Simulation summary

Calculations on a vanadium dopant on a Si site paired with a vacant Si site in 4H-SiC (P6<sub>3</sub>mc, #186) (Si h site and Si k site, spin polarization 0 μB at q=+1, 1 μB at q=0, metastable atomic arrangement at q=+1) with HSE06 (remark: the same atoms are lower as another defect; the spin is unsure; may be a broken-symmetry spin state; such values missed their lab check) yield a free-to-bound emission linewidth at 0 K (electron capture in charge state +1) of 0.36 eV.